With HSE06 on r2SCAN geometries, we obtain for an O atom (bonded to 4 In; 2.64 Å from the defect) at an O vacancy (charge 0; the missing O was bonded to 3 In; nearest metals In at 1.9 Å, In at 2.1 Å, In at 2.4 Å, Ga at 3.3 Å and Ga at 3.6 Å) in low-density a-InGaZnO₄ (ρ = 4.75 g/cm³) (remark: such values missed their lab check; a learned potential made the glass) an electric quadrupole coupling constant C_Q of the O-17 nucleus of -3.74 MHz.